With DFT (LDA), we obtain for rhombohedral Ge3ScGaTe6 in #160 a formation enthalpy of -0.4 eV atom⁻¹.